First-principles data

- ScZr2Zn in P4/mmm: DFT (r2SCAN) largest atomic moment 0.29 μB, magnetisation 0.00 T, size of the spin polarisation at Fermi level 0.0 %, lead of parallel spins over the best other order -11.1 meV per magnetic atom